- LuNi2 Laves phase (Fd-3m), r2SCAN structure: LAK areal ballistic conductance for transport normal to the (001) plane 0.522 ×10¹⁵ S/m², areal ballistic conductance for transport normal to the (110) plane 0.544 ×10¹⁵ S/m², areal ballistic conductance for transport normal to the (111) plane 0.553 ×10¹⁵ S/m²
- gas-phase ion-pair formation e⁻ + Ni(acac) → Ni⁺ + acac⁻ + e⁻, acac: acetylacetonato: B2GP-PLYP-D3(BJ)//ωB97X-D3(BJ) (remark: not checked against measurements) thermochemical threshold Eth(0 K) 9.01 eV
- amorphous phase of Si2N2O, reaction Si-N + HF → Si-F + H-N of one molecule with one Si-N bond, at one 1.75 Å bond picked as typical, with the attacked Si bonded to 2 O and 2 N, and the leaving N to 3 Si at angles of 131° and 132° to the bond: r2SCAN+rVV10 (remark: barely checked against measurements; a learned potential made the glass; probably about 0.2 eV too low, to judge by coupled cluster on molecules) transition state energy ETS (referenced to the free gas and pristine glass) 1.23 eV, barrier to reaction from the molecule's energetically most favourable state beside the bond 1.61 eV
- PdBe12 (I4/mmm), r2SCAN structure: r2SCAN + spin-orbit coupling + Boltzmann transport with a constant mean free path (remark: the same calculation in r2SCAN missed its lab check) apparent carrier density 1/(e·abs(⟨RH⟩)) at 295 K 2.27 ×10²² cm⁻³, Hall mobility per nanometre of carrier mean free path (T = 295 K) 1.32 cm2/V·s